When CuNiSr2Sb2 (space group P-6m2) (under biaxial strain of -1.2% in the (0001) plane) is calculated with MACE-MPA-0 (machine-learned potential) (remark: without LO-TO splitting), the highest phonon wavenumber at q = 0 (without LO–TO splitting) is 189 cm^-1.